[PBEsol] cubic silver metaphosphate (Fd3̄m, cubic): me* = 0.32 mₑ
[revPBE] trigonal AlInN₂ (P3m1, trigonal), (0001) in-plane biaxial strain of +1.5%: me* = 0.14 mₑ
[PBEsol] monoclinic Ag₂GeO₂ (C2/c, monoclinic), uniaxial strain ∥ [001]: +1%: me* = 0.82 mₑ
[PBE] cubic Co₄Zr₄Sb₃As (P4̄3m, cubic): me* = 1.87 mₑ
[PBE] orthorhombic GaCuPCl (I2₁2₁2₁, orthorhombic): me* = 0.19 mₑ
[PBE+D3(BJ)] In3GaSe2S2 (P3m1), -3% biaxial strain in the (0001) plane: me* = 0.14 mₑ
[PBE] monoclinic AlAuSSe (Cc, monoclinic), using the AgAlSSe cell parameters: me* = 0.38 mₑ
[SCAN] orthorhombic Hf₂PbBaO₆ (Pmm2, orthorhombic), uniaxial strain ∥ [001]: +0.8%: me* = 0.95 mₑ
[LDA] LiSbZr2O6 (C2/m): me* = 0.83 mₑ
[PBE] trigonal Cr₂AgK₃O₈ (P3̄m1, trigonal), using the K₃NaCr₂O₈ cell parameters (remark: doubtful): me* = 2.67 mₑ
[r²SCAN+D3(BJ)] orthorhombic GaB₅N₃P₃ (Amm2, orthorhombic): me* = 0.22 mₑ
[LDA] orthorhombic Al₂GaAsSb₂ (Imm2, orthorhombic): me* = 0.15 mₑ
[mBJ] orthorhombic Zn₃Mg₂O₅ (Imm2, orthorhombic): me* = 0.40 mₑ
[PBEsol] monoclinic TiSi₂O₆ (C2, monoclinic), (100) in-plane biaxial strain of +1% (remark: doubtful): me* = 5.03 mₑ
[PBE] h-BN (P63/mmc), at 0.5 GPa: me* = 0.50 mₑ
[PBE] Mg2Hg2SeTe3 (Fmm2): me* = 0.07 mₑ